Within revPBE, the (110) surface plane of Zn₂SO [P4/mmm, #123] (film thickness 9.5 Å) is found to have an electron affinity χ of 4.41 eV.
The (112̄0) surface plane of CuAuI₂ [P3m1, #156] (film thickness 4.4 Å) was studied in PBE, where its electron affinity χ equals 3.29 eV.
A 2D sheet of ordered SnS₀.₅Se₀.₅ was studied in r2SCAN, where its electron affinity χ equals 3.14 eV.
The (112̄0) surface plane of Ca₂SbBr [P6̄m2, #187] (film thickness 10.6 Å) was studied in SCAN, where its electron affinity χ equals 3.11 eV.
A 2D sheet of CrSiTe₃ [R3̄, #148] (layer count 3) was studied in rVV10, where its electron affinity χ equals 4.63 eV.
Experimentally, SiO2 (amorphous) has an electron affinity of 0.9 eV (300 K, approximate). Within HSE06+D3(BJ), the (0001) surface plane of low quartz (SiO₂) (film thickness 5.5 Å) is found to have an electron affinity χ of 4.33 eV.
Within HSEsol, the (100) surface plane of ordered Hf₀.₅Ti₀.₅O₂ [C2, #5] (film thickness 4.9 Å) is found to have an electron affinity χ of 3.67 eV.
Within PBE+D3(BJ), a 2D sheet of BiSb₃Se₂Te₄ [Cm, #8] (layer count 2) is found to have an electron affinity χ of 4.39 eV.